Calculated properties

We ran RPBE at r2SCAN's lattice on the beryllium–selenium complex (Be_In–Se_P) in InP (charge 0, C3v symmetry, local vibrational mode: the highest of 4, 2-fold degenerate) and found that its harmonic vibrational frequency (64-site supercell, single k-point) is 504 cm^-1.
When the band of the C-O stretch of CO bonded to Ru (the lower in wavenumber of 2 such; one mode per cell) at the reacting site after the step Ru(dmbd)(CO)3 → Ru(dmbd)(CO)2* + CO (dmbd = 2,3-dimethylbutadiene) on β-Si3N4(0001) with surface densities of 6.0 nm⁻² for NH2 and 6.0 nm⁻² for NH (supercell cross-section 1.5 nm²) is calculated with DFT-PBEsol (remark: such values missed their lab check in r2SCAN+rVV10; the product may have lower forms), the vibrational frequency in the harmonic approximation is 1910 cm^-1.
When the band of the O-H stretch of OH bonded to Al and Hf (the higher in wavenumber of 2 such; one mode per cell) at the reacting site after the step O-H* + HfCl4 → O-HfCl3* + HCl on hydroxylated α-Al2O3(1-102), with 4.1 terminal OH and 4.1 bridging OH per nm² (1.2 nm² cell) is calculated with rev-vdW-DF2 (remark: such values missed their lab check in r2SCAN+rVV10; the product may have lower forms), the vibrational frequency in the harmonic approximation is 3671 cm^-1.
We ran r2SCAN+rVV10 on the band of the antisymmetric C-H stretch of CH3 bonded to Al (4 modes per cell) at the reacting site before the step O-H* + O-AlMe2* → (O)2AlMe* + CH4 (earlier: AlMe3 monomer binds at O-H and loses Me as CH4) on amorphous InGaZnO4 with 6.9 OH per nm² (1.2 nm² cell) (remark: such values missed their lab check in r2SCAN+rVV10; one small patch, and a learned potential made the glass; noisy force constants) and found that its intensity-weighted mean harmonic frequency is 3060 cm^-1, its Morse-estimated fundamental ν01 is 2931 cm^-1 and its harmonic wavenumber with deuterium substituted for hydrogen is 2260 cm^-1.
We ran PBEsol at r2SCAN's lattice on the magnesium–hydrogen complex (Mg_Al–H_i) in AlN (charge 0, Cs symmetry, local vibrational mode: the 3rd highest of 3, a bend or wag of H across its bond to N) and found that its vibrational frequency in the harmonic approximation is 995 cm^-1.
When the chlorine–oxygen complex (Cl_S–O_S) in molybdenite (MoS2) in P63/mmc (2H polytype, at the measured lattice, charge 0, Cs symmetry, local vibrational mode: the 2nd highest of 3) is calculated with hybrid DFT (HSE06), the vibrational frequency in the harmonic approximation is 511 cm^-1.
When the band of the rock of CH3 bonded to three Mo (the higher in wavenumber of 2 such; one mode per cell) at the reacting site after the step AlMe3 → AlMe2* + Me* on bare Mo(110) (1.1 nm² cell) is calculated with DFT-PBEsol (remark: such values missed their lab check in r2SCAN+rVV10; the product may have lower forms), the vibrational frequency in the harmonic approximation is 578 cm^-1.
We ran r2SCAN+rVV10 on the band of the Si-O stretch of OH bonded to Si (one mode per cell) on Si(111), with one OH on each top Si atom (1.2 nm² cell) (remark: an idealized termination) and found that its vibrational frequency in the harmonic approximation is 858 cm^-1 and its harmonic wavenumber with deuterium substituted for hydrogen is 855 cm^-1.
When the band of the C-C stretch of CH bonded to two C and Hf (the higher in wavenumber of 2 such; 2 modes per cell) at the reacting site before the step O-Hf(C5H5)(NMe2)(OH)* + H2O → O-Hf(C5H5)(OH)2* + HNMe2 (earlier: HfCp(NMe2)3 binds at O-H and loses NMe2 as HNMe2, then H2O replaces the grafted group's NMe2 with OH, releasing HNMe2) on alpha-cristobalite SiO2 (101) surface carrying 4.9 × 10¹⁴ single silanols/cm² (supercell cross-section 1.6 nm²) is calculated with r2SCAN+rVV10 (remark: such values missed their lab check in r2SCAN+rVV10), the intensity-weighted mean harmonic frequency is 1388 cm^-1 and the harmonic wavenumber with deuterium substituted for hydrogen is 1358 cm^-1.
When the band of the antisymmetric Mo-Cl stretch of Cl bonded to Mo and W (one mode per cell) at the reacting site before the step MoCl4* → MoCl3* + Cl* (earlier: MoCl5 dissociates at its bond to Cl) on uncovered (110) face of tungsten (supercell cross-section 1.1 nm²) is calculated with r2SCAN+rVV10 (remark: such values missed their lab check in r2SCAN+rVV10), the vibrational frequency in the harmonic approximation is 306 cm^-1.
We ran RPBE at r2SCAN's lattice on the aluminum–nitrogen complex (Al_Zr–N_O) in HfZrO4 in Pc (polar orthorhombic phase, Hf and Zr in alternate (001) planes, charge +1, at a 3-fold site of O, C1 symmetry, local vibrational mode: the only one, mainly a stretch of O-N) (remark: its lab check passed, but had no case like this) and found that its vibrational frequency in the harmonic approximation is 904 cm^-1.
When the carbon–hydrogen complex (C_Si–H_i) in zincblende SiGe (an ordered alloy, charge 0, C3v symmetry, local vibrational mode: the 3rd highest of 4, 2-fold degenerate) is calculated with DFT (r2SCAN), the vibrational frequency in the harmonic approximation is 552 cm^-1, the harmonic vibrational frequency (64-site supercell, single k-point) is 564 cm^-1, the harmonic vibrational frequency of the deuterated defect (H → D) is 525 cm^-1 and the vibrational frequency in the harmonic approximation with the defect's C labelled as ¹³C rather than ¹²C is 533 cm^-1.